CoMnCTe in Pmn21, no. 31, (100)-oriented surface, 7.4 Å thick layer by GGA-PBEsol -> mean nearest-neighbour distance 2.012 Å, slab thickness d between the centres of the outermost atoms 7.081 Å, minimum distance between any two atoms 1.855 Å
MgCdSe2 in R3m, no. 160, (11-20)-oriented surface, 6.5 Å thick layer by HSE06@PBE -> calculated minimum direct band gap 2.842 eV
In2SeS in R3m by r2SCAN+D3(BJ) -> effective mass of electrons 0.13 m_0
YSc2N3 in Immm, no. 71, (010)-oriented surface, 9.4 Å thick layer by HSE06 -> VBM depth below vacuum 3.89 eV
ilmenite-type lithium metatantalate by GGA-PBE -> largest normal-mode wavenumber at the simulation cell's Brillouin-zone center 762.2 cm⁻¹
LaOs2Si2 in I4/mmm, no. 139 by GGA-PBEsol -> calculated electronic band gap 0.00 eV
Ti2SiGe in P-6m2, no. 187 by GGA-PBEsol -> unit cell dimension a 3.476 Å, unit cell dimension c 6.466 Å
zirconium oxide (ZrO2) in Pca21, no. 29, (100)-oriented surface, 7.9 Å thick layer by r²SCAN (remark: doubtful: the cells may differ in a second way, such as a distortion that only some of them made, so their differences needn't come from the stated change) -> specific surface energy 1.41 J/m^2 [observed: ZrO2 (amorphous): mean surface energy = 0.7 J/m² (surface enthalpy, derived from calorimetric data)]
trigonal tellurium in P3121, no. 152, substitutional As atom (AsTe), 1/27 substitution by PET-MAD-S 1.6 (machine-learned potential) -> substitution energy E_sub 0.42 eV
CoWP in Pnma, (010) surface, 5.6 Å film by BLYP -> mean density of states in a window of roughly ±0.2 eV centred on E_F 0.932 states/eV per atom
Mg2ZnO3 in P-3m1, no. 164, N substituting for O (NO) (next to 3 Mg and 3 Zn), biaxially strained by +3% in the (0001) plane ({111} in cubic notation), substituted fraction 1/12 by GGA-PBEsol -> substitution energy E_sub 4.99 eV
W2Mo2Te5SSe2 in Cm, no. 8, P substituting for Te (PTe) (site 4 of 5), 1/10 substitution by r2SCAN+rVV10 -> substitution energy E_sub 0.30 eV